DFT results

At the DFT-PBE level, Pb₂ZnSe₃ (space group P3̄m1) (keeping the Pb₂CdSe₃ lattice) shows an average nearest-neighbor distance of 2.980 Å and an avg. NN distance at the Zn site (6 neighbors) of 2.844 Å.
According to DFT-PBEsol, Ta₂Nb₄AsP₅ (space group Imm2) (+0.75% (001) biaxial strain) has an average volume per atom of 15.9 Å³/atom.
According to vdW-DF, 24R-silicon carbide (+3% (0001) biaxial strain) has a direction-averaged hole mass mh (harmonic mean) of 0.537 m_0. Experiment gives unstrained SiC (4H, P63mc) a hole mass of 1 m_e (density-of-states).
At the DFT-PBEsol level, titania (space group P3₂21) (-0.75% (0001) biaxial strain) shows a CBM effective mass of 1.15 m_0. Measurements on unstrained TiO2 (anatase, I41/amd) find an electron mass of 1 m_e (approximate).
According to DFT (LDA), Fe₂CoPd (space group R3m) has a total magnetic moment per atom of 1.83 μB/atom.
According to PBE+D3(BJ), 3R-indium monoselenide (uniaxially strained by -1% along [0001]) (remark: without LO-TO splitting) has a top zone-centre optical mode of 222 cm-1. When unstrained InSe (γ (3R), R3m) is measured, the highest zone-centre phonon is 225 cm⁻¹ (single crystal, A1 nonpolar mode, Raman scattering).
At the DFT-PBE level, h-BN (space group P63/mmc) (+1.5% shear strain between [11-20] and [1-100]) (remark: doubtful) shows a direction-averaged hole mass mh (harmonic mean) of 0.961 m_0.
According to DFT-PBEsol, CsCl-type cobalt monosilicide (remark: doubtful: the cell is unstable against strain in DFT) has a single-crystal elastic constant C11 of 192.3 GPa, a single-crystal elastic constant C12 of 240.6 GPa and a single-crystal elastic constant C44 of 76.47 GPa.
According to PET-OMat-S (machine-learned potential), Sc3InAlN5 (space group R3m) has a ΔHf of -1.31 eV atom⁻¹.
According to DFT-PBE, thallous chloride (space group F4̄3m) (remark: without LO-TO splitting) has a top zone-centre optical mode of 97 cm-1. When TlCl (Pm-3m) is measured, the zone-centre TO phonon is 63.2 cm⁻¹.
At the DFT-PBE level, ZrS2 (space group P42/nmc) shows a calculated electronic band gap of 0.72 eV. When ZrS2 (phase not stated) is measured, the band gap is 1.7 eV (bulk).
At the DFT-PBE level, Zr₃CN (space group R3c) (+1% (101̄0) biaxial strain) shows a length of lattice vector c of 16.11 Å, a mass density of 6.561 g/cm3, an average nearest-neighbor distance of 2.291 Å, a shortest C–neighbor distance in the first coordination shell of 2.307 Å, a largest C–ligand distance in the first coordination shell of 2.357 Å and an ε⊥ (normal to the (101̄0) plane) of -0.837 %.